Simulation summary

| formula | symmetry | system | theory | remark | result |
|---|---|---|---|---|---|
| low-cristobalite SiO2 (101) facet terminated by single silanols at 4.9/nm² | - | intact adsorbed La(iPrCp)3, θ = 0.61 nm⁻² | r²SCAN on r²SCAN+rVV10 geometries | - | change in vacuum level on adsorption (after minus before) -0.08 eV |
| hydroxylated monoclinic HfO2(001) surface bearing 7.6 bridging OH/nm², after 5.7 OH/nm² were substituted by F | - | in-plane supercell area: 1.05 nm2 | r²SCAN+rVV10 | - | VBM position of the slab on the absolute vacuum scale -7.95 eV; lowest empty electronic level of the slab, measured from vacuum -3.14 eV |
| (2×1) phase of Cl-covered Si(001) | - | reaction SiH4(g) + Cl* → SiH3* + HCl(g) (exchange with a surface group; the two bonds swap partners) at a surface Ge atom next to Si, 2.36 nm² simulation cell | RPBE//r²SCAN+rVV10 | not checked against measurements; includes a rearrangement after desorption; other bonds change too | desorption energy of the gaseous product -0.89 eV |
| low-density amorphous InGaZnO4 (5.24 g/cm³) | - | O atom (bonded to 1 In and 2 Ga; 3.73 Å from the defect) at an O vacancy holding two H (charge +2; as one H on metal and a hydroxyl; the missing O was bonded to 2 Ga and 2 Zn; nearest metals Ga at 1.8 Å, Ga at 1.9 Å, Zn at 2.6 Å, Zn at 3.4 Å and Zn at 3.6 Å) | LAK on r²SCAN geometries | such values missed their lab check; a learned potential made the glass; includes a lasting rearrangement of the glass | ¹⁷O C_Q 4.88 MHz |
| a 3-layer stack of BN in Ab Bc Ca stacking | - | sites lettered from the bottom, anions in capitals, in an applied vertical field D/ε0, positive upward, atoms held fixed | r²SCAN+rVV10 | not checked against measurements | calculated electronic band gap with a field of -1 V/nm applied 4.690 eV; calculated electronic band gap with a field of -0.4 V/nm applied 4.792 eV; calculated electronic band gap with a field of 0 V/nm applied 4.854 eV; calculated electronic band gap with a field of 0.4 V/nm applied 4.913 eV; calculated electronic band gap with a field of 1 V/nm applied 4.974 eV |
| Si-substituted θ-CuAl2(001) (Al-terminated, one Al → Si, site depth 2.3 Å) | - | - | RPBE on rescaled rev-vdW-DF2 geometries | the same calculation in rev-vdW-DF2 missed its lab check on pure metals | energy to replace one aluminum atom with silicon using the elemental solids as reservoirs 0.54 eV; E_segr from a like site at 4.7 Å depth to this site (negative if exothermic) 0.01 eV |
| tetragonal pentatungsten trisilicide (W5Si3) | I4/mcm, no. 140 | W-rich by 0.2 at.% | RPBE + transition-state theory with r²SCAN vibrations | the same calculation in r2SCAN missed its lab check on diffusion in compounds; leaves out a mechanism that could be faster; a lower path may exist | local Arrhenius slope −kB ∂ln D/∂(1/T) at 300 °C for net-transport, non-tracer D of Si along c 1.40 eV; log10 of the mass-transport (non-tracer) diffusion coefficient of Si along the c axis in cm²/s at 100 °C -23.0; log10 of the mass-transport (non-tracer) diffusion coefficient of Si along the c axis in cm²/s at 300 °C -16.4; log10 of the mass-transport (non-tracer) diffusion coefficient of Si along the c axis in cm²/s at 400 °C -14.6 |
| InCl2(PH3)⁺ formation from gas-phase InCl3(PH3) (e⁻ + InCl3(PH3) → InCl2(PH3)⁺ + Cl + 2e⁻) | - | - | PBE0-D3(BJ)//ωB97X-D3(BJ) | not checked against measurements | thermochemical reaction threshold ΔE(0 K) 10.84 eV |
| [111] asymmetric tilt GB, 8.9°, (0 1 -1)/(1 5 -6), in fcc Ir | - | - | LAK + Landauer transport | the same calculation in r2SCAN missed its lab check | area-normalized resistance 0.301 fΩ m²; mean reflection coefficient for electrons arriving from the (0 1 -1) grain 36.9 %; mean reflection coefficient for electrons arriving from the (1 5 -6) grain 37.8 %; Landauer conductance divided by cross-sectional area 1.241 ×10¹⁵ S/m² |
| CH3OH(ads) → CH3(ads) + OH(ads) on Pt(111) | - | - | RPBE//rev-vdW-DF2 | not checked against measurements | reaction energy at infinite separation of the adsorbed species 0.41 eV |
| β-trisilicon tetranitride | - | nearest-neighbor C_Si–B_Si pair, charge 0, spin 1/2, about C1 symmetry, nucleus: N with 3 Si at 1.74 to 1.75 Å, 2.76 Å from the atom with the most spin | HSE06 | - | ¹⁴N isotropic hyperfine coupling constant 6.54 MHz; dipolar hyperfine coupling T of ¹⁴N (A∥ = A_iso + 2T) 3.93 MHz; quadrupolar coupling constant CQ for nitrogen-14 -1.93 MHz; quadrupole asymmetry parameter 0.19; local spin population from Voronoi analysis 0.067 electrons; atomic s spin population ρs (PAW sphere) 0.003 electrons |
| non-crystalline In–Ga–Zn oxide with [In]:[Ga]:[Zn] = 4:2:3 | - | O atom (bonded to 2 In and 1 Ga; 3.48 Å from the defect) at interstitial H (charge -1; as a hydroxyl; nearest metals In at 2.6 Å, In at 2.8 Å, Zn at 2.8 Å, In at 2.9 Å and Zn at 3.0 Å) | r2SCAN | such values missed their lab check; a learned potential made the glass; it may ionize in a larger cell; metals trap two of the electrons, and in HSE06 such forms are almost never as stable as charge +1 | ¹⁷O C_Q 4.77 MHz; η (EFG) 0.66 |
| bare Cu(111) | - | surface Cu atom (bonded to H and 9 Cu, and to Al of the adsorbate; 0.1 Å above the adsorbate-free surface's top heavy atom) beside intact adsorbed AlHMe2, coverage 1.14 per nm² | r²SCAN ΔSCF on r²SCAN+rVV10 geometries | its lab check passed, but had no case like this | BE(Cu 2p3/2) relative to the Fermi edge with single-line experimental calibration 933.16 eV; Cu 2p3/2 core-level shift with respect to the substrate line 0.36 eV; Cu 2p3/2 initial-state shift vs. the substrate line 0.57 eV; Cu 2p3/2 XPS shift due to final-state effects, measured from the substrate's own peak -0.21 eV |
| clean W(110) | - | full inhibitor layer of CF3COOH (bound by CF3COOH → C2OF3* + O* + ½ H2), surface cell area 1.48 nm², 3.4 molecules nm⁻² | r²SCAN+rVV10 | this method missed its lab check on layers' densities and losses; the first product reacted further | mean energy of reaction per molecule -4.19 eV; reaction energy for returning the most weakly bound molecule to the layer -3.62 eV |
| ZrO2 with the monoclinic P21/c structure, Pb acceptors on 6.25% of the cation sublattice, O-site vacancies (3.12%) providing charge compensation | - | no applied stress, one SQS realization with cell contents Zr30Pb2O62 | r²SCAN+rVV10 | - | average clamped static dielectric constant 21.2; smallest principal static relative permittivity, strain-clamped 18.0; intermediate principal component of the static permittivity tensor (clamped) 21.9; highest principal static k value at fixed strain 23.8 |
| pseudomorphic vanadium on tantalum (110) | - | - | RPBE | the same calculation in r2SCAN+rVV10 missed its lab check on wetting | energy per atom to add ML 1, referenced to strain-free bulk metal (negative if wetting) 0.12 eV; layer 2 addition energy per atom, relative to the equilibrium bulk metal 0.05 eV; layer 3 addition energy per atom, relative to the equilibrium bulk metal 0.12 eV; formation energy of the first monolayer per unit area, from the bulk metal and the bare substrate 0.24 J/m2; average energy per atom to desorb the whole first monolayer as free atoms 4.71 eV; energy per atom for the first ML to go subsurface, under the outermost substrate layer 0.01 eV |